Formula; System; Functional; Remark; log10 of the uptake rate ratio of Mo(110) to Si3N4 at 400 °C; log10 of the uptake rate ratio of Mo(110) to Si3N4 at 550 °C
bare Mo(110) versus amorphous Si3N4 with 4.3 NH2 and 4.3 NH per nm²; "initial uptake of MoO2Cl2 after the inhibitor benzenethiol (100 Pa; a layer with a one-molecule gap in each cell wherever it stays), precursor at 10 Pa"; transition-state theory on optB88-vdW//r2SCAN+rVV10 (no better than guessing on published processes); "r2SCAN+rVV10 missed its lab check on sticking probabilities; first steps on ideal surfaces, not a film's selectivity; one patch of a glass that a learned potential made; the slab has a lower form; this approach missed its lab check on selectivity; uptake on Mo(110) may be too high"; 5.7; 5.3